Simulation summary

DFT (r2SCAN) run on Nd3NiGa10 intermetallic in Pmmm finished: E_form = -0.64 eV atom⁻¹
r2SCAN+rVV10 run on RbCeGeS4 in P21/m finished: E_form = -1.48 eV atom⁻¹
r2SCAN+rVV10 run on rhodium vanadium telluride (RhV2Te6) in C2/m finished: E_form = -0.42 eV atom⁻¹
r2SCAN+rVV10 run on LiPuBr3 in P21/m finished: E_form = -1.73 eV atom⁻¹
r2SCAN+U run on lithium calcium manganese fluoride (LiCaMnF6) in C2/c finished: E_form = -3.36 eV atom⁻¹
DFT (r2SCAN) run on MgNiRhIn intermetallic in F-43m finished: E_form = -0.38 eV atom⁻¹
r2SCAN+U run on copper manganese vanadium oxide (Cu3MnV4O14) in P1 finished: E_form = -1.92 eV atom⁻¹
r2SCAN+U+rVV10 run on cesium chromium tin bromide (CsCrSn2Br8) in P-1 finished: E_form = -1.10 eV atom⁻¹
DFT (r2SCAN) run on FeRu6Ga5 in Cmmm finished: E_form = -0.29 eV atom⁻¹
DFT (r2SCAN) run on ZnCm2TiO6 in P21/c finished: E_form = -3.14 eV atom⁻¹
DFT (r2SCAN) run on Ca3Pd2Cu in Pnma finished: E_form = -0.50 eV atom⁻¹
DFT (r2SCAN) run on Ni12CuAl3 intermetallic in P4/mmm finished: E_form = -0.30 eV atom⁻¹
DFT (r2SCAN) run on Y3Pd2 intermetallic in P4/mbm finished: E_form = -0.72 eV atom⁻¹
DFT (r2SCAN) run on HfRhGe in Pnma finished: E_form = -0.94 eV atom⁻¹
DFT (r2SCAN) run on V2WMn intermetallic in P4/mmm finished: E_form = -0.10 eV atom⁻¹
DFT (r2SCAN) run on WPd3Cu2 intermetallic in P4/mmm finished: E_form = -0.06 eV atom⁻¹
DFT (r2SCAN) run on Sr4PdAg3 in Pmm2 finished: E_form = -0.37 eV atom⁻¹
DFT (r2SCAN) run on Sr5Zn2Sn intermetallic in I4/mcm finished: E_form = -0.36 eV atom⁻¹
r2SCAN+rVV10 run on SrCaAt4 in P2/m finished: E_form = -1.62 eV atom⁻¹
DFT (r2SCAN) run on V2AuSn intermetallic in I4/mmm finished: E_form = -0.18 eV atom⁻¹
r2SCAN+rVV10 run on cesium mercury indium bromide (CsHg2InBr8) in P-1 finished: E_form = -0.95 eV atom⁻¹
DFT (r2SCAN) run on Ru3Sn2S2 in R-3m finished: E_form = -0.29 eV atom⁻¹
DFT (r2SCAN) run on Sr2ZnMnO2S2 in P3m1 finished: E_form = -2.11 eV atom⁻¹
DFT (r2SCAN) run on Mg6Rh5Ag in Cmmm finished: E_form = -0.46 eV atom⁻¹